DFT results

Within PBEsol, Cl substituting for S (site 3 of 3) in Mg4S3Te in P3m1 (16.7% Cl) (remark: doubtful) is found to have a net spin moment of the cell of 0.224 μB and a largest spin moment on one atom of 0.027 μB.
Within PBEsol, a neutral manganese vacancy defect (Vac(Mn)) in manganese(II) selenate (MnSeO₄) in #63 (36 atoms per supercell) (remark: not the ground state) is found to have a net spin moment of the cell of 23 μB and a largest spin moment on one atom of 3.829 μB.
Within PBEsol, a neutral N vacancy (next to 1 Ge and 2 Si) in GeSiN2O in P21 (30-atom cell) is found to have a net spin moment of the cell of 1 μB and a largest spin moment on one atom of 0.211 μB.
Within HSE06, an arsenic dopant on a sulfur site (As(S)) in a sheet of germanium(II) sulfide (GeS) (site fraction 1/16) (remark: doubtful) is found to have a net spin moment of the cell of 1 μB.
A cadmium dopant on an indium site (Cd(In)) in indium(II) telluride (InTe) in #194 ((0001)-oriented, in-plane biaxial strain of -1.2%, 1 of 16 sites doped) was studied in LDA (remark: doubtful), where its net spin moment of the cell equals 0.407 μB and its largest spin moment on one atom equals 0.028 μB.
A neutral cadmium vacancy defect (Vac(Cd)) in MgCdS₂ in #122 (32 atoms per supercell) was studied in PBEsol, where its net spin moment of the cell equals 2 μB and its largest spin moment on one atom equals 0.286 μB.
Within PBEsol, a neutral aluminum vacancy defect (Vac(Al)) (next to 4 As) in Al₄PAs₃ in #38 (64 atoms per supercell) (remark: doubtful: the moment doesn't fit the electron count, so bands are partly filled on this k-mesh) is found to have a net spin moment of the cell of 0.506 μB and a largest spin moment on one atom of 0.051 μB.
Within PBE+D3(BJ), a neutral P-on-Ga antisite in GaAlP2 in I-42d (32-atom cell) (remark: doubtful) is found to have a net spin moment of the cell of 0.131 μB and a largest spin moment on one atom of 0.019 μB.
A neutral oxygen vacancy defect (Vac(O)) (next to 1 Ti) in tetragonal perovskite barium metatitanate (30 atoms per supercell) was studied in r2SCAN (remark: doubtful), where its net spin moment of the cell equals 1.958 μB.
Within mBJ, a neutral interstitial hydrogen atom (Hᵢ) in kotoite (Mg₃B₂O₆) (44 atoms per supercell) is found to have a net spin moment of the cell of 1 μB and a largest spin moment on one atom of 0.233 μB.
Within PBEsol, a neutral scandium vacancy defect (Vac(Sc)) in Y₂ScAlO₆ in #148 (40 atoms per supercell) is found to have a net spin moment of the cell of 3 μB and a largest spin moment on one atom of 0.275 μB.
Within LAK, an antimony dopant on a titanium site (Sb(Ti)) in dolomite-type BaB₂TiO₆ in #148 (site fraction 1/4) is found to have a net spin moment of the cell of 1 μB and a largest spin moment on one atom of 0.295 μB.
B substituting for Zn (site 2 of 2) in MgZn2Se3 in P3m1 (1 in 8) was studied in LDA (remark: doubtful: the moment doesn't fit the electron count, so bands are partly filled on this k-mesh), where its net spin moment of the cell equals 0.667 μB and its largest spin moment on one atom equals 0.227 μB.
A zinc dopant on an aluminum site (Zn(Al)) in YAl₂N₃ in #36 (25% Zn doping) was studied in r2SCAN, where its net spin moment of the cell equals 1 μB and its largest spin moment on one atom equals 0.211 μB.
A gallium dopant on a manganese site (Ga(Mn)) in rutile manganous fluoride in #136 (site fraction 1/8) was studied in r2SCAN, where its net spin moment of the cell equals 4 μB and its largest spin moment on one atom equals 4.223 μB.
A neutral Ge vacancy in rutile GeO2 in P42/mnm (24-atom cell) was studied in PBE, where its net spin moment of the cell equals 3.942 μB and its largest spin moment on one atom equals 0.507 μB.